DFT results

AgBr₅RbY (C2/c, #15) / r2SCAN+SOC / spin splitting ΔE_VB 0.00 meV / valence-band linear Rashba/Dresselhaus spin-splitting coefficient 0.00 eV Å / spin splitting of the conduction band 0.00 meV / spin-splitting strength α in the conduction band 0.00 eV Å
C₉H₉Br₃N₂O₃ (P1̄, #2) / r2SCAN+SOC / spin splitting ΔE_VB 0.00 meV / valence-band linear Rashba/Dresselhaus spin-splitting coefficient 0.00 eV Å / spin splitting of the conduction band 0.00 meV / spin-splitting strength α in the conduction band 0.00 eV Å
InAsO3 (R3m) / r2SCAN+SOC / spin splitting ΔE_VB 0.00 meV / spin splitting of the conduction band 0.00 meV
La2ZnO4 (Pnma) / r2SCAN+SOC / spin splitting ΔE_VB 0.00 meV / valence-band linear Rashba/Dresselhaus spin-splitting coefficient 0.00 eV Å / spin splitting of the conduction band 0.00 meV / spin-splitting strength α in the conduction band 0.00 eV Å
ClF₂Rb₃ (Immm, #71) / r2SCAN+SOC / spin splitting ΔE_VB 0.00 meV / valence-band linear Rashba/Dresselhaus spin-splitting coefficient 0.00 eV Å / spin splitting of the conduction band 0.00 meV / spin-splitting strength α in the conduction band 0.00 eV Å
sodium lanthanum sulfate (P1̄, #2) / r2SCAN+SOC / spin splitting ΔE_VB 0.00 meV / valence-band linear Rashba/Dresselhaus spin-splitting coefficient 0.00 eV Å / spin splitting of the conduction band 0.00 meV / spin-splitting strength α in the conduction band 0.00 eV Å
CaGeMg (P6̄2m, #189) / r2SCAN+SOC / spin splitting ΔE_VB 0.00 meV / spin splitting of the conduction band 0.00 meV
Ba2Pd(PO4)2 (C2/m) / r2SCAN+SOC / spin splitting ΔE_VB 0.00 meV / valence-band linear Rashba/Dresselhaus spin-splitting coefficient 0.00 eV Å / spin splitting of the conduction band 0.00 meV / spin-splitting strength α in the conduction band 0.00 eV Å